DFT results

compound & symmetry & system & theory & remark & result \\
\hline
orthorhombic lutetium monosilicide & Cmcm, orthorhombic & - & r2SCAN & not checked against measurements & ballistic conductance per unit area across the (001) plane 0.765 ×10¹⁵ S/m²; ballistic conductance per unit area across the (100) plane 0.227 ×10¹⁵ S/m²; ballistic conductance per unit area across the (010) plane 0.303 ×10¹⁵ S/m²; ballistic conductance per unit area across the (110) plane 0.244 ×10¹⁵ S/m²; ballistic conductance per unit area across the (101) plane 0.589 ×10¹⁵ S/m²; ballistic conductance per unit area across the (011) plane 0.723 ×10¹⁵ S/m² \\
SrNi2Ge & P63/mmc & r2SCAN structure & r2SCAN & - & ballistic conductance per unit area across the (0001) plane 0.195 ×10¹⁵ S/m²; ballistic conductance per unit area across the (10-10) plane 0.875 ×10¹⁵ S/m²; ballistic conductance per unit area across the (11-20) plane 0.862 ×10¹⁵ S/m²; ballistic conductance per unit area across the (10-11) plane 0.831 ×10¹⁵ S/m² \\
hexagonal Cu$_{5}$Ca & P6/mmm, hexagonal & cell and coordinates from the r²SCAN meta-GGA & HSE06 & - & ballistic conductance per unit area across the (0001) plane 0.945 ×10¹⁵ S/m²; ballistic conductance per unit area across the (10-10) plane 0.648 ×10¹⁵ S/m²; ballistic conductance per unit area across the (11-20) plane 0.662 ×10¹⁵ S/m²; ballistic conductance per unit area across the (10-11) plane 0.871 ×10¹⁵ S/m² \\
CuS2 & Pnnm & - & PBEsol & not checked against measurements & ballistic conductance per unit area across the (001) plane 0.602 ×10¹⁵ S/m²; ballistic conductance per unit area across the (100) plane 0.727 ×10¹⁵ S/m²; ballistic conductance per unit area across the (010) plane 0.502 ×10¹⁵ S/m²; ballistic conductance per unit area across the (110) plane 0.682 ×10¹⁵ S/m²; ballistic conductance per unit area across the (101) plane 0.635 ×10¹⁵ S/m²; ballistic conductance per unit area across the (011) plane 0.602 ×10¹⁵ S/m² \\
orthorhombic Ni$_{4}$Sc$_{3}$Si$_{4}$ & Immm, orthorhombic & r²SCAN geometry, a < b < c setting & LAK & - & ballistic conductance per unit area across the (111) plane 0.363 ×10¹⁵ S/m² \\
orthorhombic Tl$_{11}$Cd$_{2}$Rb$_{5}$ & Amm2, orthorhombic & r2SCAN-relaxed structure, a < c < b & LAK & - & ballistic conductance per unit area across the (111) plane 0.196 ×10¹⁵ S/m² \\
tetragonal Ga$_{2}$MgSc$_{2}$ & P4/mbm, tetragonal & cell and coordinates from the r²SCAN meta-GGA & PBEsol & - & ballistic conductance per unit area across the (001) plane 0.538 ×10¹⁵ S/m²; ballistic conductance per unit area across the (100) plane 0.389 ×10¹⁵ S/m²; ballistic conductance per unit area across the (110) plane 0.380 ×10¹⁵ S/m²; ballistic conductance per unit area across the (101) plane 0.530 ×10¹⁵ S/m²; ballistic conductance per unit area across the (111) plane 0.513 ×10¹⁵ S/m² \\
hexagonal Al$_{4}$Zr$_{5}$ & P6$_{3}$/mcm, hexagonal & cell and coordinates from the r²SCAN meta-GGA & r2SCAN & - & ballistic conductance per unit area across the (0001) plane 0.501 ×10¹⁵ S/m²; ballistic conductance per unit area across the (10-10) plane 0.278 ×10¹⁵ S/m²; ballistic conductance per unit area across the (11-20) plane 0.276 ×10¹⁵ S/m²; ballistic conductance per unit area across the (10-11) plane 0.461 ×10¹⁵ S/m² \\
CrB-type molybdenum monoboride & - & - & r²SCAN + SOC & not checked against measurements & ballistic conductance per unit area across the (001) plane 1.22 ×10¹⁵ S/m²; ballistic conductance per unit area across the (100) plane 0.895 ×10¹⁵ S/m²; ballistic conductance per unit area across the (010) plane 0.972 ×10¹⁵ S/m²; ballistic conductance per unit area across the (110) plane 0.915 ×10¹⁵ S/m²; ballistic conductance per unit area across the (101) plane 1.04 ×10¹⁵ S/m²; ballistic conductance per unit area across the (011) plane 1.18 ×10¹⁵ S/m² \\
hexagonal Rh$_{3}$Y & P6$_{3}$/mmc, hexagonal & cell and coordinates from the r²SCAN meta-GGA & r2SCAN & - & ballistic conductance per unit area across the (0001) plane 0.462 ×10¹⁵ S/m²; ballistic conductance per unit area across the (10-10) plane 0.588 ×10¹⁵ S/m²; ballistic conductance per unit area across the (11-20) plane 0.612 ×10¹⁵ S/m²; ballistic conductance per unit area across the (10-11) plane 0.589 ×10¹⁵ S/m² \\
rock-salt hafnium(IV) carbide & - & cell and coordinates from the r²SCAN meta-GGA & r2SCAN & - & ballistic conductance per unit area across the (001) plane 0.250 ×10¹⁵ S/m²; ballistic conductance per unit area across the (110) plane 0.266 ×10¹⁵ S/m²; ballistic conductance per unit area across the (111) plane 0.279 ×10¹⁵ S/m² \\
rhombohedral GaCu$_{2}$Sr & R-3m, rhombohedral & - & PBEsol & not checked against measurements & ballistic conductance per unit area across the (0001) plane 0.282 ×10¹⁵ S/m²; ballistic conductance per unit area across the (10-10) plane 0.737 ×10¹⁵ S/m²; ballistic conductance per unit area across the (11-20) plane 0.723 ×10¹⁵ S/m²; ballistic conductance per unit area across the (10-11) plane 0.725 ×10¹⁵ S/m²; mean ballistic G/A, averaged over all planes 0.623 ×10¹⁵ S/m² \\